Relaxed structures from a DFT study of the reaction O-H* + SbBr3 → O-SbBr2* + HBr (first ligand exchange) on α-cristobalite SiO2(101) with 4.9 single silanols per nm²

They can include metastable forms and reference structures, such as a clean host or a free molecule. Learned potentials proposed many of the starting structures, and made any amorphous part.

A slab (Br3H16O64SbSi32), relaxed in r2SCAN+rVV10 with the first 40 atoms held:
116
Lattice="12.8567 0 0 -2.0524 12.6918 0 0 0 25" pbc="T T F"
H 7.08 2.814 6
H 3.353 5.987 6
H -0.375 9.16 6
H 8.755 12.333 6
H 1.73 0.184 6.474
H 10.859 3.357 6.474
H 7.132 6.53 6.474
H 3.405 9.703 6.474
O 5.86 1.102 7.332
O 2.133 4.275 7.332
O 11.262 7.448 7.332
O 7.535 10.621 7.332
Si 6.589 2.542 7.355
Si 2.862 5.715 7.355
Si -0.866 8.888 7.355
Si 8.264 12.061 7.355
Si 2.254 0.295 7.843
O 9.267 0.518 7.774
Si 11.383 3.467 7.843
O 5.539 3.691 7.774
Si 7.656 6.64 7.843
O 1.812 6.864 7.774
Si 3.929 9.813 7.843
O 10.941 10.037 7.774
O 0 2.816 7.898
O 9.129 5.989 7.898
O 5.402 9.162 7.898
O 1.675 12.335 7.898
Si 5.232 0.017 8.345
O 2.383 1.84 8.29
Si 1.505 3.19 8.345
O 11.512 5.013 8.29
Si 10.634 6.363 8.345
O 7.785 8.186 8.29
Si 6.907 9.536 8.345
O 4.058 11.358 8.29
O 7.806 2.577 8.414
O 4.078 5.75 8.414
O 0.351 8.923 8.414
O 9.481 12.096 8.414
Si 9.103 1.722 8.847
Si 10.782 11.236 8.849
O 10.41 2.671 8.867
Si 5.375 4.891 8.853
O 6.68 5.845 8.864
Si 1.65 8.064 8.851
O 2.953 9.02 8.863
O -0.777 12.197 8.865
O 5.266 0.671 9.816
O 1.522 3.838 9.822
O 10.67 6.992 9.827
O 6.921 10.164 9.836
O 8.89 1.155 10.346
O 5.169 4.312 10.347
O 1.452 7.49 10.345
O 10.607 10.642 10.344
O 1.803 11.674 11.231
Si 4.622 0.407 11.265
O 0.129 2.205 11.305
Si 0.906 3.631 11.294
O 9.231 5.34 11.278
Si 10.037 6.744 11.285
O 5.562 8.476 11.308
Si 6.304 9.912 11.306
O 3.591 1.595 11.622
O -0.113 4.824 11.648
O 9.018 7.957 11.615
O 5.281 11.101 11.683
Si 9.415 1.349 11.86
Si 5.695 4.48 11.87
Si 1.985 7.689 11.863
Si -1.729 10.859 11.861
O 10.896 0.718 12.022
O 7.171 3.85 12.028
O 3.45 7.04 12.03
O -0.259 10.251 12.098
O 2.133 9.255 12.234
O -1.624 12.432 12.211
Si 12.431 1.1 12.333
O 9.545 2.898 12.285
O 5.832 6.038 12.279
O 5.804 0.432 12.368
O 2.096 3.635 12.381
Si 8.693 4.268 12.374
O 11.196 6.773 12.404
Si 4.977 7.407 12.386
O 7.5 9.953 12.404
Si 1.291 10.623 12.361
O 8.424 0.528 12.845
Si 3.378 2.728 12.764
O 4.679 3.686 12.846
Si -0.321 5.951 12.807
O 0.949 6.946 12.848
Si 8.821 9.081 12.753
O 10.079 10.104 12.845
Si 5.055 12.269 12.787
O 1.49 11.302 13.826
O 12.483 1.632 13.88
O 8.922 4.857 13.869
O 5.059 8.027 13.882
H 8.696 5.776 14.054
O 8.601 8.266 14.146
O 2.994 2.024 14.177
H 2.367 11.215 14.222
O 4.678 11.674 14.245
H 0.487 1.839 14.269
O -0.473 5.297 14.273
H 5.924 8.079 14.297
H 3.35 1.147 14.356
H 11.543 4.883 14.489
H 5.341 11.226 14.785
H 8.457 8.784 14.95
Sb 8.781 12.426 15.18
Br 9.647 1.692 16.165
Br 7.281 10.576 16.265
Br 10.675 12.225 16.799

A slab (Br3H16O64SbSi32), relaxed in r2SCAN+rVV10 with the first 40 atoms held:
116
Lattice="12.8567 0 0 -2.0524 12.6918 0 0 0 25" pbc="T T F"
H 7.08 2.814 6
H 3.353 5.987 6
H -0.375 9.16 6
H 8.755 12.333 6
H 1.73 0.184 6.474
H 10.859 3.357 6.474
H 7.132 6.53 6.474
H 3.405 9.703 6.474
O 5.86 1.102 7.332
O 2.133 4.275 7.332
O 11.262 7.448 7.332
O 7.535 10.621 7.332
Si 6.589 2.542 7.355
Si 2.862 5.715 7.355
Si -0.866 8.888 7.355
Si 8.264 12.061 7.355
Si 2.254 0.295 7.843
O 9.267 0.518 7.774
Si 11.383 3.467 7.843
O 5.539 3.691 7.774
Si 7.656 6.64 7.843
O 1.812 6.864 7.774
Si 3.929 9.813 7.843
O 10.941 10.037 7.774
O 0 2.816 7.898
O 9.129 5.989 7.898
O 5.402 9.162 7.898
O 1.675 12.335 7.898
Si 5.232 0.017 8.345
O 2.383 1.84 8.29
Si 1.505 3.19 8.345
O 11.512 5.013 8.29
Si 10.634 6.363 8.345
O 7.785 8.186 8.29
Si 6.907 9.536 8.345
O 4.058 11.358 8.29
O 7.806 2.577 8.414
O 4.078 5.75 8.414
O 0.351 8.923 8.414
O 9.481 12.096 8.414
Si 9.098 1.719 8.846
Si 5.382 4.895 8.845
O 10.409 2.665 8.867
O 6.682 5.851 8.862
Si 1.651 8.065 8.855
O 2.952 9.022 8.863
Si 10.778 11.237 8.854
O -0.775 12.193 8.865
O 5.247 0.636 9.834
O 1.539 3.792 9.845
O 10.671 6.992 9.831
O 6.942 10.196 9.814
O 8.816 1.156 10.331
O 5.218 4.315 10.341
O 1.477 7.487 10.355
O 10.576 10.668 10.352
O 9.299 5.272 11.249
O 5.499 8.515 11.201
Si 4.62 0.42 11.303
O 0.089 2.148 11.302
Si 0.902 3.549 11.304
Si 10.039 6.712 11.286
Si 6.283 9.929 11.256
O 1.773 11.704 11.338
O 3.631 1.653 11.632
O -0.102 4.767 11.644
O 8.998 7.892 11.648
O 5.26 11.121 11.617
Si 9.384 1.291 11.835
O 10.849 0.618 11.874
Si 5.747 4.55 11.852
Si 1.988 7.694 11.881
Si 11.073 10.835 11.885
O 7.203 3.897 12.086
O 3.463 7.079 12.1
O -0.306 10.225 12.071
O 5.878 6.116 12.211
Si 12.335 1.047 12.321
O 9.574 2.84 12.276
Si 5.008 7.47 12.344
O 2.087 9.257 12.263
O -1.687 12.395 12.315
O 5.804 0.448 12.403
O 2.055 3.547 12.441
Si 8.752 4.233 12.373
O 11.203 6.729 12.41
O 7.455 9.921 12.369
Si 1.222 10.614 12.41
O 8.389 0.519 12.845
Si 3.444 2.789 12.771
O 4.686 3.816 12.821
Si -0.313 5.905 12.781
O 0.959 6.896 12.847
Si 8.758 9.05 12.758
O 10.045 10.026 12.836
Si 5.043 12.238 12.773
O 8.939 4.897 13.846
O 5.224 8.149 13.807
O 12.373 1.604 13.851
O 1.288 11.207 13.917
H 12.058 2.486 14.069
O 3.289 2.121 14.242
H 9.818 4.85 14.241
O -0.642 5.202 14.213
H 6.121 8.101 14.167
O 8.371 8.38 14.19
O 4.694 11.536 14.191
H 2.145 11.347 14.338
H 5.04 10.654 14.364
H 8.828 7.575 14.452
H 4.058 2.031 14.816
H 0.064 4.848 14.768
Sb 1.485 0.609 15.73
Br 0.925 2.977 16.55
Br 3.703 0.382 16.97
Br 10.86 12.116 17.438

A slab (Br3H16O64SbSi32), relaxed in r2SCAN+rVV10 with the first 40 atoms held:
116
Lattice="12.8567 0 0 -2.0524 12.6918 0 0 0 25" pbc="T T F"
H 7.08 2.814 6
H 3.353 5.987 6
H -0.375 9.16 6
H 8.755 12.333 6
H 1.73 0.184 6.474
H 10.859 3.357 6.474
H 7.132 6.53 6.474
H 3.405 9.703 6.474
O 5.86 1.102 7.332
O 2.133 4.275 7.332
O 11.262 7.448 7.332
O 7.535 10.621 7.332
Si 6.589 2.542 7.355
Si 2.862 5.715 7.355
Si -0.866 8.888 7.355
Si 8.264 12.061 7.355
Si 2.254 0.295 7.843
O 9.267 0.518 7.774
Si 11.383 3.467 7.843
O 5.539 3.691 7.774
Si 7.656 6.64 7.843
O 1.812 6.864 7.774
Si 3.929 9.813 7.843
O 10.941 10.037 7.774
O 0 2.816 7.898
O 9.129 5.989 7.898
O 5.402 9.162 7.898
O 1.675 12.335 7.898
Si 5.232 0.017 8.345
O 2.383 1.84 8.29
Si 1.505 3.19 8.345
O 11.512 5.013 8.29
Si 10.634 6.363 8.345
O 7.785 8.186 8.29
Si 6.907 9.536 8.345
O 4.058 11.358 8.29
O 7.806 2.577 8.414
O 4.078 5.75 8.414
O 0.351 8.923 8.414
O 9.481 12.096 8.414
Si 9.098 1.717 8.846
Si 5.381 4.894 8.844
Si 10.781 11.24 8.847
O 10.409 2.665 8.867
O 6.681 5.85 8.863
Si 1.651 8.063 8.852
O 2.951 9.022 8.863
O -0.775 12.196 8.865
O 5.237 0.661 9.827
O 1.542 3.801 9.841
O 10.64 6.995 9.833
O 6.958 10.184 9.819
O 8.836 1.12 10.322
O 5.209 4.31 10.337
O 1.471 7.467 10.343
O 10.6 10.66 10.342
O 5.541 8.48 11.203
Si 4.656 0.395 11.306
O 0.157 2.131 11.306
Si 0.934 3.552 11.313
O 9.351 5.264 11.313
Si 10.057 6.719 11.314
Si 6.322 9.895 11.267
O 1.843 11.658 11.294
O 5.287 11.074 11.637
O 3.632 1.573 11.726
O -0.085 4.746 11.677
O 9.001 7.877 11.714
Si 9.411 1.262 11.824
Si 5.772 4.52 11.84
O 10.884 0.594 11.877
Si 2.015 7.649 11.859
Si -1.731 10.839 11.86
O 7.225 3.854 12.025
O 3.494 7.028 12.037
O -0.254 10.226 12.051
O 9.588 2.808 12.244
O 5.914 6.082 12.219
O 2.137 9.214 12.237
Si 12.369 1.045 12.307
Si 5.029 7.426 12.325
O -1.632 12.399 12.287
O 5.86 0.426 12.379
O 2.112 3.567 12.424
Si 8.763 4.194 12.385
O 11.267 6.784 12.384
O 7.49 9.892 12.382
Si 1.287 10.576 12.366
O 8.44 0.471 12.846
Si 3.473 2.771 12.796
O 4.717 3.791 12.818
Si -0.297 5.906 12.792
O 1.005 6.866 12.846
Si 8.821 9.069 12.797
O 10.104 10.048 12.823
Si 5.08 12.209 12.774
O 12.394 1.731 13.789
O 5.198 8.104 13.798
O 8.856 4.774 13.89
O 1.396 11.176 13.874
H 9.727 4.979 14.249
O -0.664 5.267 14.238
O 4.701 11.52 14.196
O 3.361 2.102 14.279
H 6.031 7.933 14.253
O 8.568 8.449 14.275
H 2.273 11.262 14.271
H 5.053 10.642 14.375
H 11.783 1.383 14.451
H -0.149 4.528 14.578
H 3.311 2.706 15.03
H 9.098 8.791 15
Sb 1.536 0.251 15.451
Br 10.077 11.878 16.091
Br 1.142 2.452 16.706
Br 0.917 11.918 17.246

A slab (Br3H16O64SbSi32), relaxed in r2SCAN+rVV10 with the first 40 atoms held:
116
Lattice="12.8567 0 0 -2.0524 12.6918 0 0 0 25" pbc="T T F"
H 7.08 2.814 6
H 3.353 5.987 6
H -0.375 9.16 6
H 8.755 12.333 6
H 1.73 0.184 6.474
H 10.859 3.357 6.474
H 7.132 6.53 6.474
H 3.405 9.703 6.474
O 5.86 1.102 7.332
O 2.133 4.275 7.332
O 11.262 7.448 7.332
O 7.535 10.621 7.332
Si 6.589 2.542 7.355
Si 2.862 5.715 7.355
Si -0.866 8.888 7.355
Si 8.264 12.061 7.355
Si 2.254 0.294 7.843
O 9.266 0.518 7.774
Si 11.383 3.467 7.843
O 5.539 3.691 7.774
Si 7.656 6.64 7.843
O 1.812 6.864 7.774
Si 3.929 9.813 7.843
O 10.942 10.037 7.774
O 0 2.816 7.898
O 9.129 5.989 7.898
O 5.402 9.162 7.898
O 1.675 12.335 7.898
Si 5.232 0.017 8.345
O 2.383 1.84 8.29
Si 1.505 3.19 8.345
O 11.512 5.013 8.29
Si 10.634 6.363 8.345
O 7.785 8.186 8.29
Si 6.907 9.536 8.345
O 4.058 11.358 8.29
O 7.806 2.577 8.414
O 4.078 5.75 8.414
O 0.351 8.923 8.414
O 9.48 12.096 8.414
Si 9.106 1.721 8.841
Si 10.777 11.239 8.848
O 10.409 2.674 8.865
Si 5.379 4.893 8.854
O 6.68 5.849 8.862
Si 1.649 8.064 8.856
O 2.952 9.019 8.864
O -0.773 12.189 8.866
O 5.263 0.618 9.846
O 1.543 3.807 9.835
O 10.658 7.002 9.828
O 6.921 10.181 9.822
O 8.9 1.126 10.323
O 10.551 10.672 10.342
O 5.205 4.32 10.352
O 1.449 7.503 10.358
O 9.258 5.3 11.243
O 5.504 8.477 11.229
Si 4.628 0.379 11.308
O 0.124 2.139 11.28
Si 0.918 3.552 11.298
Si 10.024 6.722 11.283
Si 6.266 9.901 11.264
O 1.776 11.661 11.306
O -0.111 4.752 11.633
O 5.234 11.086 11.637
O 3.629 1.592 11.657
O 8.989 7.906 11.655
Si 9.441 1.324 11.83
Si 5.711 4.516 11.88
Si 1.949 7.674 11.89
Si 11.069 10.842 11.863
O 10.899 0.656 12.012
O -0.328 10.175 12.022
O 7.185 3.89 12.087
O 3.427 7.062 12.076
O 9.579 2.879 12.221
O 5.826 6.08 12.27
O 2.048 9.231 12.322
O -1.645 12.39 12.301
O 5.79 0.362 12.439
Si 12.425 1.079 12.368
O 2.085 3.573 12.412
Si 8.73 4.247 12.366
O 11.195 6.746 12.398
Si 4.966 7.441 12.363
O 7.446 9.923 12.371
Si 1.191 10.597 12.371
O 8.407 0.547 12.797
Si 3.413 2.727 12.801
O 4.672 3.742 12.836
Si -0.348 5.877 12.772
Si 8.759 9.066 12.753
O 10.033 10.059 12.829
Si 5.091 12.237 12.769
O 0.923 6.875 12.851
O 12.556 1.805 13.811
O 8.933 4.89 13.843
O 5.108 8.141 13.825
O 1.328 11.329 13.823
O 3.179 2.056 14.25
H 9.816 4.805 14.225
O -0.696 5.177 14.197
H 5.978 8.124 14.241
O 8.394 8.468 14.222
O 5.094 11.592 14.264
H 3.501 1.161 14.387
H -0.259 4.344 14.404
H 4.645 10.753 14.41
H 12.633 1.246 14.597
H 8.914 7.744 14.582
H 0.926 10.903 14.584
Sb 7.901 11.789 15.274
Br 9.351 1.405 16.053
Br 10.352 11.909 16.064
Br 6.998 10.479 17.208

A slab (Br2H15O64SbSi32), relaxed in r2SCAN+rVV10 with the first 40 atoms held:
114
Lattice="12.8567 0 0 -2.0524 12.6918 0 0 0 25" pbc="T T F"
H 7.08 2.814 6
H 3.353 5.987 6
H -0.375 9.16 6
H 8.755 12.333 6
H 1.73 0.184 6.474
H 10.859 3.357 6.474
H 7.132 6.53 6.474
H 3.405 9.703 6.474
O 5.86 1.102 7.332
O 2.133 4.275 7.332
O 11.262 7.448 7.332
O 7.535 10.621 7.332
Si 6.589 2.542 7.355
Si 2.862 5.715 7.355
Si -0.866 8.888 7.355
Si 8.264 12.061 7.355
Si 2.254 0.295 7.843
O 9.267 0.518 7.774
Si 11.383 3.467 7.843
O 5.539 3.691 7.774
Si 7.656 6.64 7.843
O 1.812 6.864 7.774
Si 3.929 9.813 7.843
O 10.941 10.037 7.774
O 0 2.816 7.898
O 9.129 5.989 7.898
O 5.402 9.162 7.898
O 1.675 12.335 7.898
Si 5.232 0.017 8.345
O 2.383 1.84 8.29
Si 1.505 3.19 8.345
O 11.512 5.013 8.29
Si 10.634 6.363 8.345
O 7.785 8.186 8.29
Si 6.907 9.536 8.345
O 4.058 11.358 8.29
O 7.806 2.577 8.414
O 4.078 5.75 8.414
O 0.351 8.923 8.414
O 9.481 12.096 8.414
Si 9.099 1.72 8.849
O 10.409 2.667 8.867
Si 5.38 4.893 8.85
O 6.681 5.849 8.862
Si 1.651 8.066 8.853
O 2.953 9.021 8.863
Si 10.779 11.238 8.854
O -0.775 12.193 8.865
O 5.247 0.645 9.827
O 1.536 3.803 9.838
O 10.667 6.983 9.835
O 6.94 10.186 9.818
O 8.843 1.163 10.343
O 5.198 4.324 10.348
O 1.467 7.499 10.356
O 10.583 10.677 10.358
O 9.239 5.282 11.238
O 5.485 8.505 11.204
Si 4.588 0.425 11.28
O 0.049 2.163 11.262
Si 0.875 3.561 11.285
Si 10.008 6.708 11.277
Si 6.267 9.922 11.255
O 1.735 11.706 11.286
O 3.591 1.652 11.595
O -0.127 4.785 11.612
O 8.983 7.908 11.62
O 5.244 11.119 11.599
Si 9.355 1.314 11.868
Si 5.681 4.539 11.878
Si 1.956 7.712 11.887
Si 11.051 10.856 11.899
O 10.827 0.666 11.984
O 7.147 3.904 12.115
O 3.428 7.102 12.124
O -0.329 10.257 12.13
Si 12.34 1.088 12.335
O 9.516 2.867 12.308
O 5.818 6.106 12.251
O 2.056 9.276 12.272
O -1.705 12.42 12.317
O 5.761 0.427 12.39
O 2.01 3.548 12.434
Si 8.692 4.259 12.38
O 11.157 6.709 12.418
Si 4.976 7.478 12.358
O 7.431 9.918 12.378
Si 1.211 10.647 12.399
Si 8.74 9.047 12.749
O 8.341 0.524 12.844
Si 3.383 2.747 12.777
O 4.613 3.793 12.824
Si -0.341 5.904 12.766
O 0.914 6.917 12.84
O 10.012 10.044 12.835
Si 5.006 12.23 12.758
O 12.51 1.687 13.843
O 8.892 4.966 13.836
O 5.197 8.187 13.81
O 1.362 11.297 13.886
H 12.193 2.574 14.048
O 3.274 2.012 14.197
H 9.766 4.89 14.238
O -0.635 5.172 14.192
H 6.094 8.137 14.169
O 8.382 8.335 14.169
H 2.257 11.394 14.24
O 4.656 11.494 14.162
H 8.721 7.445 14.316
H 4.958 10.587 14.282
H 0.093 4.893 14.763
Sb 2.086 1.055 15.402
Br 1.21 3.219 16.469
Br 3.931 0.595 17.04

A slab (Br2H15O64SbSi32), relaxed in r2SCAN+rVV10 with the first 40 atoms held:
114
Lattice="12.8567 0 0 -2.0524 12.6918 0 0 0 25" pbc="T T F"
H 7.08 2.814 6
H 3.353 5.987 6
H -0.375 9.16 6
H 8.755 12.333 6
H 1.73 0.184 6.474
H 10.859 3.357 6.474
H 7.132 6.53 6.474
H 3.405 9.703 6.474
O 5.86 1.102 7.332
O 2.133 4.275 7.332
O 11.262 7.448 7.332
O 7.535 10.621 7.332
Si 6.589 2.542 7.355
Si 2.862 5.715 7.355
Si -0.866 8.888 7.355
Si 8.264 12.061 7.355
Si 2.254 0.295 7.843
O 9.267 0.518 7.774
Si 11.383 3.467 7.843
O 5.539 3.691 7.774
Si 7.656 6.64 7.843
O 1.812 6.864 7.774
Si 3.929 9.813 7.843
O 10.941 10.037 7.774
O 0 2.816 7.898
O 9.129 5.989 7.898
O 5.402 9.162 7.898
O 1.675 12.335 7.898
Si 5.232 0.017 8.345
O 2.383 1.84 8.29
Si 1.505 3.19 8.345
O 11.512 5.013 8.29
Si 10.634 6.363 8.345
O 7.785 8.186 8.29
Si 6.907 9.536 8.345
O 4.058 11.358 8.29
O 7.806 2.577 8.414
O 4.078 5.75 8.414
O 0.351 8.923 8.414
O 9.481 12.096 8.414
Si 9.105 1.721 8.852
O 10.409 2.673 8.864
Si 5.378 4.894 8.85
O 6.681 5.849 8.863
Si 1.649 8.064 8.852
O 2.952 9.02 8.864
Si 10.777 11.239 8.852
O -0.773 12.189 8.866
O 5.25 0.643 9.832
O 1.544 3.806 9.832
O 10.674 6.995 9.825
O 6.924 10.175 9.826
O 1.449 7.485 10.347
O 8.906 1.164 10.357
O 5.184 4.336 10.35
O 10.552 10.684 10.353
Si 4.605 0.397 11.288
O 0.092 2.153 11.28
Si 0.898 3.563 11.285
O 9.226 5.332 11.254
Si 10.023 6.742 11.274
O 5.491 8.502 11.256
Si 6.286 9.913 11.279
O 1.79 11.657 11.274
O 3.582 1.593 11.634
O -0.118 4.775 11.602
O 9.008 7.95 11.603
O 5.266 11.107 11.652
Si 9.407 1.35 11.885
Si 5.689 4.517 11.878
Si 1.958 7.654 11.874
Si 11.069 10.844 11.878
O -0.31 10.214 12.017
O 10.876 0.711 12.077
O 7.162 3.886 12.063
O 3.436 7.038 12.06
O 9.539 2.906 12.306
O 5.824 6.077 12.299
O 2.08 9.22 12.277
Si 1.22 10.583 12.345
O -1.665 12.399 12.318
O 5.78 0.413 12.4
Si 12.414 1.091 12.382
O 2.051 3.561 12.412
Si 8.696 4.281 12.375
O 11.187 6.745 12.394
Si 4.968 7.442 12.371
O 7.459 9.919 12.389
O 8.368 0.565 12.844
Si 3.389 2.725 12.789
O 4.649 3.736 12.825
Si -0.349 5.883 12.764
O 0.931 6.868 12.843
Si 8.776 9.058 12.764
Si 5.051 12.254 12.771
O 10.058 10.04 12.85
O 1.291 11.222 13.843
O -0.175 1.679 13.882
O 8.962 4.901 13.857
O 5.227 8.066 13.855
H 8.664 5.8 14.043
H 4.902 8.954 14.046
H -0.351 2.609 14.078
O 3.245 2.039 14.228
O -0.582 5.113 14.177
O 8.529 8.293 14.179
O 4.809 11.455 14.172
H 2.122 11.196 14.332
H 11.367 5.126 14.503
H 7.613 8.302 14.48
H 4.516 11.96 14.94
Sb 2.283 0.813 15.387
Br 4.476 0.093 16.541
Br 1.627 2.602 17.024

A slab (Br2H15O64SbSi32), relaxed in r2SCAN+rVV10 with the first 40 atoms held:
114
Lattice="12.8567 0 0 -2.0524 12.6918 0 0 0 25" pbc="T T F"
H 7.08 2.814 6
H 3.353 5.987 6
H -0.375 9.16 6
H 8.755 12.333 6
H 1.73 0.184 6.474
H 10.859 3.357 6.474
H 7.132 6.53 6.474
H 3.405 9.703 6.474
O 5.86 1.102 7.332
O 2.133 4.275 7.332
O 11.262 7.448 7.332
O 7.535 10.621 7.332
Si 6.589 2.542 7.355
Si 2.862 5.715 7.355
Si -0.866 8.888 7.355
Si 8.264 12.061 7.355
Si 2.254 0.295 7.843
O 9.267 0.518 7.774
Si 11.383 3.467 7.843
O 5.539 3.691 7.774
Si 7.656 6.64 7.843
O 1.812 6.864 7.774
Si 3.929 9.813 7.843
O 10.941 10.037 7.774
O 0 2.816 7.898
O 9.129 5.989 7.898
O 5.402 9.162 7.898
O 1.675 12.335 7.898
Si 5.232 0.017 8.345
O 2.383 1.84 8.29
Si 1.505 3.19 8.345
O 11.512 5.013 8.29
Si 10.634 6.363 8.345
O 7.785 8.186 8.29
Si 6.907 9.536 8.345
O 4.058 11.358 8.29
O 7.806 2.577 8.414
O 4.078 5.75 8.414
O 0.351 8.923 8.414
O 9.481 12.096 8.414
Si 9.108 1.72 8.849
O 10.407 2.678 8.863
Si 5.378 4.891 8.853
O 6.679 5.849 8.863
Si 1.65 8.065 8.851
O 2.952 9.021 8.865
Si 10.777 11.237 8.85
O -0.774 12.19 8.864
O 5.248 0.654 9.831
O 1.524 3.838 9.82
O 10.658 7.011 9.821
O 6.92 10.167 9.831
O 8.939 1.139 10.347
O 5.197 4.302 10.346
O 1.457 7.485 10.347
O 10.553 10.66 10.34
O 0.112 2.15 11.245
O 9.2 5.353 11.23
O 1.749 11.682 11.231
Si 4.589 0.408 11.283
Si 0.869 3.581 11.267
Si 9.989 6.765 11.263
O 5.471 8.529 11.284
Si 6.264 9.94 11.284
O 3.578 1.612 11.647
O -0.164 4.774 11.611
O 8.974 7.972 11.606
O 5.265 11.161 11.625
Si 9.436 1.368 11.872
Si 5.686 4.515 11.877
Si 1.939 7.671 11.88
Si 11.069 10.848 11.863
O -0.319 10.203 12.024
O 10.899 0.745 12.132
O 7.159 3.905 12.122
O 3.412 7.065 12.116
O 9.556 2.936 12.229
O 5.803 6.085 12.231
O -1.64 12.409 12.248
O 2.054 9.237 12.278
Si 1.208 10.618 12.327
O 5.752 0.416 12.409
Si 12.452 1.104 12.379
O 2.041 3.624 12.379
Si 8.702 4.299 12.364
O 11.152 6.776 12.388
Si 4.955 7.449 12.384
O 7.434 9.963 12.404
O 8.373 0.607 12.824
Si 3.353 2.762 12.772
O 4.642 3.738 12.837
Si -0.391 5.906 12.751
O 0.893 6.888 12.832
Si 8.752 9.093 12.756
O 10.033 10.076 12.837
Si 5.052 12.302 12.757
O -0.173 1.77 13.845
O 8.925 4.968 13.832
O 1.438 11.295 13.78
O 5.138 8.068 13.877
H 0.73 1.727 14.191
O 2.956 2.126 14.21
H 9.828 4.922 14.177
O -0.754 5.206 14.175
H 6.041 8.07 14.219
O 8.394 8.385 14.177
O 4.785 11.63 14.221
H -0.311 4.381 14.399
H 8.829 7.553 14.39
H 3.509 1.468 14.649
H 5.495 11.097 14.587
Sb 2.202 10.457 15.374
Br 0.014 9.403 16.049
Br 2.034 12.615 16.672

A slab (Br2H15O64SbSi32), relaxed in r2SCAN+rVV10 with the first 40 atoms held:
114
Lattice="12.8567 0 0 -2.0524 12.6918 0 0 0 25" pbc="T T F"
H 7.08 2.814 6
H 3.353 5.987 6
H -0.375 9.16 6
H 8.755 12.333 6
H 1.73 0.184 6.474
H 10.859 3.357 6.474
H 7.132 6.53 6.474
H 3.405 9.703 6.474
O 5.86 1.102 7.332
O 2.133 4.275 7.332
O 11.262 7.448 7.332
O 7.535 10.621 7.332
Si 6.589 2.542 7.355
Si 2.862 5.715 7.355
Si -0.866 8.888 7.355
Si 8.264 12.061 7.355
Si 2.254 0.294 7.843
O 9.266 0.518 7.774
Si 11.383 3.467 7.843
O 5.539 3.691 7.774
Si 7.656 6.64 7.843
O 1.812 6.864 7.774
Si 3.929 9.813 7.843
O 10.942 10.037 7.774
O 0 2.816 7.898
O 9.129 5.989 7.898
O 5.402 9.162 7.898
O 1.675 12.335 7.898
Si 5.232 0.017 8.345
O 2.383 1.84 8.29
Si 1.505 3.19 8.345
O 11.512 5.013 8.29
Si 10.634 6.363 8.345
O 7.785 8.186 8.29
Si 6.907 9.536 8.345
O 4.058 11.358 8.29
O 7.806 2.577 8.414
O 4.078 5.75 8.414
O 0.351 8.923 8.414
O 9.48 12.096 8.414
Si 10.775 11.236 8.848
Si 9.105 1.718 8.852
O 10.408 2.673 8.865
Si 5.38 4.894 8.852
O 6.682 5.849 8.863
Si 1.651 8.067 8.856
O 2.954 9.021 8.862
O -0.777 12.191 8.866
O 5.26 0.663 9.825
O 1.513 3.793 9.843
O 10.662 7.006 9.823
O 6.936 10.187 9.818
O 8.91 1.135 10.346
O 10.53 10.645 10.328
O 5.204 4.329 10.356
O 1.472 7.511 10.364
O 9.27 5.296 11.238
O 5.51 8.489 11.213
O 1.747 11.684 11.198
Si 4.59 0.403 11.267
O 0.062 2.175 11.346
Si 0.875 3.576 11.306
Si 10.008 6.738 11.268
Si 6.278 9.913 11.258
O 3.589 1.618 11.63
O -0.116 4.805 11.64
O 8.958 7.913 11.615
O 5.24 11.098 11.611
Si 11.06 10.81 11.846
Si 9.401 1.314 11.879
Si 5.705 4.535 11.884
Si 1.957 7.73 11.898
O -0.321 10.181 11.971
O 10.866 0.671 12.097
O 7.179 3.925 12.114
O 3.429 7.114 12.131
O -1.669 12.37 12.25
O 9.537 2.873 12.274
O 5.803 6.096 12.282
O 2.069 9.294 12.286
Si 1.187 10.647 12.319
O 5.747 0.388 12.402
Si 12.407 1.053 12.394
O 2.052 3.59 12.417
Si 8.73 4.268 12.375
O 11.171 6.787 12.391
Si 4.978 7.479 12.372
O 7.445 9.939 12.378
Si 8.746 9.054 12.749
O 8.342 0.538 12.826
Si 3.395 2.756 12.769
O 4.67 3.738 12.832
Si -0.358 5.947 12.766
O 0.913 6.939 12.848
O 10.04 10.022 12.825
Si 5.026 12.226 12.751
O 1.254 11.395 13.736
O 8.95 4.948 13.839
O 5.198 8.202 13.817
O -0.18 1.683 13.876
O 3.232 2.073 14.239
H 9.853 4.912 14.184
O -0.725 5.264 14.198
H 6.094 8.157 14.178
O 8.372 8.366 14.175
O 4.735 11.519 14.192
H 4.886 10.568 14.272
H 8.787 7.527 14.396
H 2.33 1.892 14.531
H -0.175 4.544 14.516
H -0.084 1.055 14.603
Sb 2.035 12.097 15.36
Br -0.308 12.557 16.336
Br 2.392 9.831 16.398
